DFT results

Calculations on the first-order saddle point on the gas-phase ligand-exchange pathway from WO2Cl2 + BBr3 to WO2BrCl + BBr2Cl (singlet path, step 2 of 2) with ωB97X-D3(BJ) yield a B-Cl bond distance (bond that forms during the reaction) of 1.84 Å and a MBO of the B–Cl bond that forms in the reaction of 1.01.
Calculations on a gas-phase ligand-exchange intermediate (reactants WH3(O)Cl + BH3, products WH4(O) + BH2Cl) (singlet, with both the old and the new bonds) with ωB97X-D3(BJ) yield a B-Cl bond distance (bond that forms during the reaction) of 1.92 Å and a MBO of the B–Cl bond that forms in the reaction of 0.82.
Calculations on the reactant complex of the gas-phase ligand exchange TaH3Cl2 + BH3 → TaH4Cl + BH2Cl (singlet) with ωB97X-D3(BJ) yield a B-Cl bond distance (bond that forms during the reaction) of 3.48 Å and a MBO of the B–Cl bond that forms in the reaction of 0.00.
Calculations on the transition state of the gas-phase ligand exchange MoO2Cl2 + BBr3 → MoO2BrCl + BBr2Cl (singlet path, step 2 of 2) with ωB97X-D3(BJ) yield a B-Cl bond distance (bond that forms during the reaction) of 1.84 Å and a MBO of the B–Cl bond that forms in the reaction of 0.99.